Computed values

a-In–Ga–Zn–O with cation ratio In:Ga:Zn = 1:1:2, Zn atom (bonded to 4 O; 3.61 Å from the defect) at interstitial H (charge -1; as a hydroxyl; nearest metals Zn at 2.4 Å, Zn at 2.4 Å, Zn at 2.5 Å, Ga at 2.8 Å and In at 3.0 Å)
functional: HSE06 on r2SCAN geometries
remark: such values missed their lab check; a learned potential made the glass; it may ionize in a larger cell; metals trap two of the electrons, and in HSE06 such forms are almost never as stable as charge +1
quadrupole coupling C_Q of ⁶⁷Zn: 13.6 MHz

a-In–Ga–Zn–O with cation ratio In:Ga:Zn = 2:1:2, Zn atom (bonded to 4 O; 3.77 Å from the defect) at interstitial H (charge -1; as H on metal; nearest metals Zn at 1.7 Å, In at 1.8 Å, In at 2.4 Å, In at 3.1 Å and Zn at 3.6 Å)
functional: HSE06 on r2SCAN geometries
remark: such values missed their lab check; a learned potential made the glass; usually not the lowest form at this charge
quadrupole coupling C_Q of ⁶⁷Zn: -25.6 MHz

a-Ga-Zn-O (cation ratio Ga:Zn = 1:2), Zn atom (bonded to 4 O; 3.38 Å from the defect) at interstitial H (charge -1; as a hydroxyl; nearest metals Ga at 2.3 Å, Zn at 2.3 Å, Zn at 2.4 Å, Zn at 2.6 Å and Zn at 2.7 Å)
functional: DFT (r2SCAN)
remark: such values missed their lab check; a learned potential made the glass; metals trap two of the electrons, and in HSE06 such forms are almost never as stable as charge +1; includes a lasting rearrangement of the glass
quadrupole coupling C_Q of ⁶⁷Zn: -19.9 MHz
field-gradient asymmetry η: 0.35

amorphous InGaZnO4 (cooled at 3 K/ps), Zn atom (with a share of the trapped electrons; neighbours O at 1.94, 2.06 and 2.15 Å; nearest metal Ga at 2.44 Å; 1.74 Å from the defect) at an O vacancy (charge 0; the missing O was bonded to 1 In, 1 Ga and 2 Zn; nearest metals Zn at 1.7 Å, Ga at 1.8 Å, Zn at 2.3 Å, In at 2.4 Å and Zn at 2.9 Å)
functional: DFT (r2SCAN)
remark: such values missed their lab check; a learned potential made the glass
quadrupole coupling C_Q of ⁶⁷Zn: 22.9 MHz
field-gradient asymmetry η: 0.66

a-In–Ga–Zn–O with cation ratio In:Ga:Zn = 3:1:2, Zn atom (bonded to 5 O; 3.46 Å from the defect) at an O vacancy holding two H (charge +2; as one H on metal and a hydroxyl; the missing O was bonded to 2 In and 1 Ga; nearest metals In at 2.1 Å, In at 2.4 Å, Ga at 2.4 Å, Ga at 3.2 Å and Zn at 3.5 Å)
functional: DFT (r2SCAN)
remark: such values missed their lab check; a learned potential made the glass
quadrupole coupling C_Q of ⁶⁷Zn: 21.9 MHz
field-gradient asymmetry η: 0.83

amorphous In-Zn oxide (In:Zn = 1:1), Zn atom (bonded to 4 O at 1.93 to 2.06 Å), defect-free, quenched sample 2
functional: LAK on r2SCAN geometries
remark: such values missed their lab check; a learned potential made the glass
quadrupole coupling C_Q of ⁶⁷Zn: 16.2 MHz

amorphous In-Zn oxide (In:Zn = 1:3), Zn atom (bonded to 5 O; to 4 O without the defect; 2.68 Å from the defect) at interstitial H (charge -1; as a hydroxyl; nearest metals Zn at 2.0 Å, Zn at 2.2 Å, Zn at 2.6 Å, In at 2.6 Å and Zn at 2.7 Å)
functional: DFT (r2SCAN)
remark: such values missed their lab check; a learned potential made the glass; it may ionize in a larger cell; metals trap two of the electrons, and in HSE06 such forms are almost never as stable as charge +1
quadrupole coupling C_Q of ⁶⁷Zn: -10.5 MHz
field-gradient asymmetry η: 0.87

a-In–Ga–Zn–O with cation ratio In:Ga:Zn = 2:2:1, Zn atom (bonded to 4 O at 1.89 to 2.02 Å), defect-free, quenched sample 4
functional: HSE06 on r2SCAN geometries
remark: such values missed their lab check; a learned potential made the glass
quadrupole coupling C_Q of ⁶⁷Zn: -25.6 MHz